Simulation summary

Calculations on K3Sr3GaSb4 (P63mc) with r²SCAN+rVV10 yield an atomic volume of 36 Å³ per atom.